Computed values

r²SCAN+U gives a randomly substituted solid solution of Mo₀.₅Sn₀.₅O₂ (space group P4₂/mnm, #136) a mean sizes of spin moments in atomic spheres (Mo) of 1.16 μB. r2SCAN predicts that the W_In-Sn_Ga complex in monoclinic IGZO (space group P2/m, #10) (ordered arrangement of the alloy atoms) (remark: Sn_Ga–W_In(+3) can rearrange into a lower defect; Sn_Ga–W_In(+2) can rearrange into a lower defect) has a transition level above valence band (+3/+2) of 1.47 eV. r²SCAN with HSE06 band edges predicts that O vacancy in AgZn2GaO4 (space group I-42m) (in equilibrium with the phases into which the crystal would decompose) (remark: further charges may be stable) has a formation energy with Fermi level in mid gap of 2.36 eV. r²SCAN+rVV10 gives In2ZrI4Cl2 (space group C2/m) an exfoliation energy without relaxing the layer of 16.1 meV/Å², a layer spacing in the crystal of 6.24 Å and a shortest contact between layers of 3.55 Å. r2SCAN predicts that v_Ba× in tetragonal Ba₃Lu₂O₆ (space group I4/mmm, #139) (Wyckoff position 4e at (0, 0, 0.18), Ba-rich limit) has a unrelaxed formation energy of 9.33 eV. When BaP2O6 (amorphous) is measured, the density is 3.66 g/cm³ (melt-quenched glass). r2SCAN predicts that orthorhombic barium metaphosphate (space group P2₁2₁2₁, #19) has an energy above hull of 0.0 meV/atom, a cohesive energy of 5.61 eV/atom and a density of 3.88 g/cm³. r²SCAN with HSE06 band edges predicts that Cl on O's site in AuOF (space group R-3) has a transition level above valence band (+1/0) of 2.13 eV, a transition level below conduction band (+1/0) of 1.10 eV, a transition level above valence band (0/-1) of 2.92 eV and a transition level below conduction band (0/-1) of 0.31 eV. r²SCAN+rVV10 with HSE06 band edges predicts that Liᵢ in rhombohedral lithium hexachloroniobate (space group R-3, #148) (in the growth regime where the defect forms most readily) (remark: further charges may be stable; The perfect crystal gains by a distortion that a defect or a carrier set off in another calculation, so it is probably unstable at 0 K, and these numbers are for the undistorted form) has a formation energy with Fermi level at valence band top (charge +1) of -2.49 eV and a formation energy with Fermi level at valence band top (charge 0) of -0.07 eV. r²SCAN with HSE06 band edges gives Hfᵢ in trigonal Hf₂N₂S (space group P-3m1, #164) (remark: further charges may be stable) a zero phonon line (electron capture at charge +3) of 1.16 eV, a relaxation energy (electron capture at charge +3) of 0.32 eV, a mean phonon energy (electron capture at charge +3) of 59 meV, a lower bound on the Huang Rhys factor (electron capture at charge +3) of 5.4, a classical barrier to nonradiative capture (electron capture at charge +3) of 0.55 eV and an emission peak if radiative (electron capture at charge +3) of 0.84 eV. r2SCAN predicts that the (001) tetragonal CaGa₂Al₂ surface (space group I4/mmm, #139) (a half-occupied layer of Ca termination above Ga) has a surface energy of 0.89 J/m². HSE06 gives Mg on Na's site in Na14Mg2Te9 (space group P-3) (site 2c at 0 0 0.25) (remark: further charges may be stable) a transition level above valence band (+1/0) of 2.95 eV and a transition level below conduction band (+1/0) of 0.08 eV. r2SCAN gives the (001) monoclinic La₂Y₃Pd₂ surface (space group C2/m, #12) (Y termination above Pd) a tensile surface stress averaged over directions of 0.4 N/m. r2SCAN predicts that a randomly substituted solid solution of Hf₀.₅Ta₀.₅C (space group Fm-3m, #225) has a volume of 11.7 Å³ per atom. r²SCAN with HSE06 band edges gives v_O in tetragonal Hf₃SiO₈ (space group I-42m, #121) (Wyck. 8i, x/a = 0.2, y/b = 0.2, z/c = 0.42) a zero phonon line (hole capture at charge -1) of 5.53 eV, a relaxation energy (hole capture at charge -1) of 0.82 eV, a mean phonon energy (hole capture at charge -1) of 65 meV, a lower bound on the Huang Rhys factor (hole capture at charge -1) of 12.7, a classical barrier to nonradiative capture (hole capture at charge -1) of 6.75 eV and an emission peak if radiative (hole capture at charge -1) of 4.71 eV. r²SCAN+rVV10 predicts that electron self-trapping in monoclinic BiSnBS₄ (space group P2₁, #4) has a trapping energy of 0.13 eV. r²SCAN with HSE06 band edges gives P_Cd in chalcopyrite cadmium germanium phosphide (space group I-42d, #122) a zero phonon line (hole capture at charge 0) of 0.86 eV, a relaxation energy (hole capture at charge 0) of 0.37 eV, a mean phonon energy (hole capture at charge 0) of 22 meV, a lower bound on the Huang Rhys factor (hole capture at charge 0) of 16.8, a classical barrier to nonradiative capture (hole capture at charge 0) of 0.17 eV and an emission peak if radiative (hole capture at charge 0) of 0.50 eV. r²SCAN with HSE06 band edges predicts that W vacancy in Mg3WN4 (space group Pmn21) (in the growth that favours it most) (remark: further charges may be stable) has a formation energy with Fermi level at valence band top (charge +4) of 2.83 eV, a formation energy with Fermi level at valence band top (charge +3) of 2.67 eV, a formation energy with Fermi level at valence band top (charge +2) of 2.70 eV, a formation energy with Fermi level at valence band top (charge +1) of 4.67 eV, a formation energy with Fermi level at valence band top (charge 0) of 7.40 eV and a formation energy with Fermi level at valence band top (charge -1) of 10.75 eV. r2SCAN gives the (010) surface of Fe5Pt (space group Cmmm) (ending in 2 Fe over 2 Fe) a work function of 3.71 eV. r2SCAN predicts that a pair of Sb_Y and Y_Sb antisite defects in orthorhombic Y₃SbO₇ (space group Cmcm, #63) (charge: 0) has an energy to exchange two nearby atoms of 2.27 eV. r²SCAN+rVV10 gives a randomly substituted solid solution of Hf₀.₂₃₃Ti₀.₇₆₇S₃ (space group P2₁/m, #11) a formation energy of -1.21 eV per atom. HSE06 gives the (010) monoclinic lithium hexatitanate surface (space group C2/m, #12) (Li₂Ti₆O₁₃ termination above Li₂Ti₆O₁₃, from the bulk band edges) an electron affinity of 3.36 eV. DD-RSH-CAM gives C_O in monoclinic zirconium dioxide (space group P2₁/c, #14) (Wyck. 4e, frac. coords [0.43, 0.17, 0.66]) a transition level above valence band (+4/+3) of 3.22 eV, a transition level below conduction band (+4/+3) of 3.06 eV, a transition level above valence band (-1/-2) of 4.03 eV and a transition level below conduction band (-1/-2) of 2.24 eV. r2SCAN predicts that the (111) orthorhombic CeFe₂Al₁₀ surface (space group Cmcm, #63) (a half-occupied layer of Fe termination above Al) has a tensile surface stress averaged over directions of 0.9 N/m. r²SCAN+rVV10 gives trigonal CrTeBr (space group P3m1, #156) a site moments (Cr) of 3.16 μB and a site moments (Te) of -0.23 μB. r²SCAN+rVV10 with HSE06 band edges predicts that Zn_Sb in trigonal SrZn₂Sb₂ (space group P-3m1, #164) has a unpaired electrons (charge +1) of 0.00 and a unpaired electrons (charge 0) of 1. r²SCAN+rVV10 gives the (0001) rhombohedral Tl₂Pb(SeO₄)₂ surface (space group R-3m, #166) (Tl termination above 3 O, from the bulk band edges) an electron affinity of 2.16 eV. r²SCAN with HSE06 band edges predicts that Hᵢ in orthorhombic bismuth metasilicate (space group Cmc2₁, #36) (in the growth regime where the defect forms most readily) has a formation energy with Fermi level at valence band top (charge +1) of -1.41 eV and a formation energy with Fermi level at valence band top (charge -1) of 5.19 eV. r2SCAN gives the Y_Zr-Ta_Hf complex in monoclinic HZO (space group Pc, #7) (ordered arrangement of the alloy atoms) (remark: some electrons of Ta_Hf–Y_Zr(-3) may be the host's own) a metastable transition level above valence band (-2/-3) of 4.36 eV. r2SCAN predicts that the (111) surface of La2Cu2O5 (space group Pbam) (ending in O (out of LaCuO) over La, Cu, O, O, LaCu (out of LaCuO) and O, from the bulk band edges) has an ionization potential of 4.86 eV. r²SCAN+U gives the (100) monoclinic manganese metavanadate surface (space group C2/c, #15) (O termination above O, V and O) a filled surface states above valence top of 0.64 eV and a tensile surface stress averaged over directions of -0.1 N/m. r²SCAN with HSE06 band edges gives v_Se in triclinic Cu₂ZnSnSe₃S (space group P1, #1) (lattice site 1a (0.91 0.85 0.25), growth environment most favourable for its incorporation) (remark: further charges may be stable) a formation energy with Fermi level at valence band top (charge 0) of 1.26 eV. r²SCAN+rVV10 predicts that the (010) orthorhombic MgZnSe₂ surface (space group Pmn2₁, #31) (ZnSe termination above MgSe) has a surface energy of 0.54 J/m².